TiW7 (Im-3m) | r2SCAN | average vibrational frequency of the titanium atoms: 289 1/cm | average vibrational frequency of the tungsten atoms: 161 1/cm